First-principles data

formula & case & functional & remark & result \\
\hline
amorphous SiO2 with 4.1 OH/nm² & HfCl4 adsorbed on a full inhibitor layer of (tert-butyl)(dimethylamino)dimethylsilane (bound by SiMe2(tBu)(NMe2) + H* → SiC6H15* + C2H7N; 2.1 per nm²), lateral cell area: 1.45 nm² & transition-state theory on ωB97M-V//r²SCAN+rVV10 & not checked against measurements; one patch of a glass that a learned potential made; the slab has a lower form; with estimated vibrations & E_a(molecular desorption, 250 °C) in the Arrhenius rate law 0.97 eV; log10 of the rate coefficient for molecular desorption in s⁻¹ at 150 °C 6.2; log10 of the rate coefficient for molecular desorption in s⁻¹ at 250 °C 8.4; log10 of the rate coefficient for molecular desorption in s⁻¹ at 350 °C 9.9 \\
bare tungsten(110) & reaction [C4H9S]* + MoCp2H2 → H* + [C4H9S]MoH(C5H5)2 (MoCp2H2 = bis(cyclopentadienyl)dihydridomolybdenum) at a full inhibitor layer of butanethiol (bound by BuSH → C4H9S* + ½ H2; 6.1 per nm²), less one molecule per cell,, surface cell area 1.48 nm², p = 10 Pa & transition-state theory on rev-vdW-DF2//r²SCAN+rVV10 & not checked against measurements; from a constrained structure, not a true saddle; other bonds change too; the reference layer relaxed to a lower form; the top may be a constrained point on the way into the layer; with estimated vibrations & log10 of net reaction events per site per second at 150 °C, disregarding competing reactions -34.7; log10 of net reaction events per site per second at 250 °C, disregarding competing reactions -28.3; log10 of net reaction events per site per second at 350 °C, disregarding competing reactions -23.8 \\
surface-chlorinated (-111)-oriented monoclinic HfO2 carrying 2.3 terminally bound and 6.9 bridge-bonded Cl per nm² & reaction Cl* + HfCp(NMe2)3 → NMe2* + Hf(C5H5)Cl(NMe2)2 (HfCp(NMe2)3 = (cyclopentadienyl)tris(dimethylamido)hafnium), lateral cell area: 1.31 nm² & r²SCAN+rVV10 & this method missed its lab check on barriers; includes the strain of a crowded layer & activation barrier relative to the adsorbed state 1.93 eV; ΔE‡ relative to the separated reactants 1.19 eV \\
bare W-terminated (0001) surface of WC & bis(cyclopentadienyl)ruthenium adsorbed, lateral cell area: 0.88 nm² & transition-state theory on optB88-vdW//r²SCAN+rVV10 & not checked against measurements; a lower, reacted state exists; the adsorbed molecule has a nearly broken bond & E_a(molecular desorption, 250 °C) in the Arrhenius rate law 1.99 eV; log10 of the rate coefficient for molecular desorption in s⁻¹ at 150 °C -5.2; log10 of the rate coefficient for molecular desorption in s⁻¹ at 250 °C -0.6; log10 of the rate coefficient for molecular desorption in s⁻¹ at 350 °C 2.5; log10 of the rate coefficient for molecular desorption in s⁻¹ at 450 °C 4.6 \\
bare copper(111) & tricarbonyl(1,3-cyclohexadiene)ruthenium adsorbed on a full inhibitor layer of 3-hexyne (bound by hexyne → C6H9* + ½ H2; 2.7 per nm²), less one molecule per cell,, lateral cell area: 1.48 nm² & rev-vdW-DF2//r²SCAN+rVV10 & not checked against measurements; the inhibitors move aside, over an unknown barrier & adsorption energy for molecular (undissociated) adsorption, negative if favourable -0.70 eV \\
AlN(0001), with NH2 on three in four of the top Al atoms and NH3 on the rest, carrying the product of RuCpEt(CO)2 → Ru(C5H5)Et(CO)* + CO & reaction Ru(C5H5)Et(CO)* + H2 → Ru(C5H5)Et(CO)(H2) (which leaves the surface, with the co-reactant's H-H bond parted), surface cell area 1.00 nm², p = 10 Pa & transition-state theory on optB88-vdW//r²SCAN+rVV10 & not checked against measurements; the polar slab has an unscreened field; the precursor's own reaction is doubtful & log10 of net reaction events per site per second at 150 °C, disregarding competing reactions -2.2; log10 of net reaction events per site per second at 250 °C, disregarding competing reactions -0.8; log10 of net reaction events per site per second at 350 °C, disregarding competing reactions 0.2; log10 of net reaction events per site per second at 450 °C, disregarding competing reactions 0.9 \\
bare Co(0001) & reaction Co(CO)3(NO) → O* + C3CoNO3*, 0.84 nm² cell & optB88-vdW//r²SCAN+rVV10 & r2SCAN+rVV10 missed its lab check on barriers & activation barrier relative to the adsorbed state 0.61 eV; ΔE‡ relative to the separated reactants -1.91 eV \\
bare TiN(100) & trihydrido(trimethylamine)aluminium adsorbed, 1.16 nm² cell & RPBE//r²SCAN+rVV10 & not checked against measurements; its electronic state is in doubt & adsorption energy for molecular (undissociated) adsorption, negative if favourable -0.87 eV \\